DFT results

YCoNi3B (C222) by TPSS (remark: doubtful: it includes the strain energy of another functional's geometry) => energy of mixing from YNi4B and YCo4B in the P6/mmm structure 5.029 meV/atom
Hf2NbTi2C5 (Imm2) by SCAN => density of states within about 0.4 eV of the Fermi level 0.196 states/eV per atom
Fe3CoB4 (Amm2), nickel atom occupying an iron lattice site (site 1 of 2), 1 out of 9 by DFT-PBEsol => density of states within about 0.4 eV of the Fermi level 0.693 states/eV per atom, spin polarisation near the Fermi level -32.86 %, net spin moment of the cell 6.01 μB, largest spin moment on one atom 0.867 μB
Al3As2Sb (Imm2) by revTPSS (remark: doubtful: it includes the strain energy of another functional's geometry) => energy of formation -0.31 eV/atom
IrPt3Si4 (Pm), nickel atom occupying an iridium lattice site, 1 out of 4 by DFT-r2SCAN => density of states within about 0.4 eV of the Fermi level 0.218 states/eV per atom
Sn2S3Se (Cm), sheet, 2 layers by PBE0@PBE (remark: doubtful) => ionization energy 7.01 eV
FeTi2S4 (C2/m), (001) slab, 10.1 Å thick layer by AM05 (remark: doubtful) => density of states within about 0.2 eV of the Fermi level 0.518 states/eV per atom
LaTiGe2 (Cmcm), neutral Ti vacancy, 32-atom cell, from the pure elements by DFT-PBEsol => defect formation energy 2.16 eV
PtCu2 (P-3m1), (11-20) slab, 6.7 Å thick layer by DFT (LDA) (remark: doubtful: it includes the strain energy of another functional's geometry) => surface energy 2.27 J/m2
zinc-blende AlP (F-43m), (110) surface, 5.8 Å film by DFT-HSE06 => calculated smallest direct gap 1.259 eV; vs experiment: bulk AlP (F-43m): smallest direct gap = 3.6 eV (298 K, at zone centre)
NiAl (Pmmn), (001) surface, 20.4 Å film by PW91 => density of states within about 0.2 eV of the Fermi level 0.578 states/eV per atom
ordered Ga0.5Al0.5Sb (R3m), (11-20) slab, 4.4 Å thick layer by DFT (LDA) => calculated band gap 1.21 eV
RuNiAl2 (P4/mmm), (110) slab, 6.3 Å thick layer by MACE-MPA-0 (machine-learned potential) => surface energy 1.94 J/m2
Ir2PdZnB2 (Cc) by DFT-PBE => energy of formation -0.30 eV/atom
C54 TiGe2 (Fddd), (001) surface, 8.7 Å film by DFT-PBEsol => surface energy 1.78 J/m2
BaSrHfTaO6 (F-43m), Sn substituting for Ta, 1 in 4 by DFT-PBE => lattice constant a 8.272 Å, mean distance from the doped site to its 6 nearest neighbours 2.078 Å, change in volume per atom 0.507 %
ordered GeTe0.25S0.75Se, 2D sheet by DFT-PBEsol (remark: doubtful) => work function 5.55 eV
TiFe, slab model of the (110) surface, thickness ≈ 8 Å by DFT-PBEsol => density of states within about 0.2 eV of the Fermi level 0.948 states/eV per atom
Bi4Sb2Te9, neutral antisite bismuth on the tellurium sublattice (next to 3 Bi) in a sheet, 30-atom host supercell, chemical potentials taken from the elemental phases by r²SCAN+rVV10 (remark: doubtful: it includes the strain energy of another functional's geometry) => defect formation energy 1.21 eV
cubic BaF2 (Fm-3m), La substituting for Ba, 1 in 8 by AM05 => calculated gap between filled and empty levels 0.000 eV
TiAlC2 (R-3m), (10-10) slab, 3.6 Å thick layer by DFT-PBE => surface energy 1.53 J/m2
TiCoCuAl (Pmm2), (110) slab, 8.7 Å thick layer by DFT-PBEsol => work function 4.49 eV
Nb2O5 (Pbam), hydrogen atom occupying an oxygen lattice site (site 3 of 3), 1 out of 20 by DFT-PBE (remark: doubtful: it includes the strain energy of another functional's geometry) => substitution energy 4.17 eV
Ta3GeSi5 (C2), neutral antisite silicon on the tantalum sublattice (10-fold site), 27-atom supercell by rev-vdW-DF2 => density of states within about 0.4 eV of the Fermi level 0.323 states/eV per atom
Ti2CN (P4/mmm), (110) slab, 6.4 Å thick layer by DFT-PBEsol => work function 3.62 eV
Co2Ir2C (P4/mmm) by DFT (LDA) => density of states within about 0.4 eV of the Fermi level 1.467 states/eV per atom, largest spin moment on one atom 0.000 μB
ordered V3Sn0.25Ge0.25Si0.5 (Fm-3) by PET-OMat-S (machine-learned potential) => shear modulus (Hill average) 54.01 GPa, Young's modulus (Hill average) 145.9 GPa, highest zone-centre vibration of the computed cell 326.9 cm⁻¹, energy of mixing from V6GeSi and V6SnSi in the Pm-3 structure -4.631 meV/atom, Poisson's ratio (Hill average) 0.351, longitudinal speed of sound in a polycrystal 6.018 km/s
LaYNb2O8 (C2), neutral antisite lanthanum on the niobium sublattice (site 2 of 2), 24-atom host supercell, chemical potentials taken from the elemental phases by revPBE (remark: doubtful: it includes the strain energy of another functional's geometry) => defect formation energy 3.89 eV
FePt2Ni2 (R-3m) by MACE-MPA-0 (machine-learned potential) => bulk modulus 216 GPa
Ti2CTe2 (I4/mmm), 2D sheet, 2-layer slab by DFT (LDA) => work function 4.80 eV
Fe6Co5Ni (Pmmm) by DFT-PBEsol => density of states within about 0.4 eV of the Fermi level 0.890 states/eV per atom, spin polarisation near the Fermi level -64.03 %, largest spin moment on one atom 2.772 μB
ThIr2Si2 (P4/nmm), neutral vacancy on the iridium sublattice (4-fold site), 30-atom host supercell, chemical potentials taken from the elemental phases by DFT-PBEsol => defect formation energy 2.78 eV